First-principles data

freestanding (001)-oriented ZrO2 thin film 6 cation layers thick, cut from the ferroelectric orthorhombic Pca2_1 phase, polarization along c, 1×2 surface cell, positive and negative polar surfaces bearing 2 OH⁻ and 2 H⁺ respectively, Gd-doped (2 on Zr sites, with 1 O vacancy, per 53 Å² cell), dopants in the surface cation layer on the negative side by PBEsol on r2SCAN+rVV10 geometries (remark: not checked against measurements; includes a lasting rearrangement of the host) -> energy of solution of bixbyite Gd2O3 with formation of monoclinic ZrO2 -0.387 eV per Gd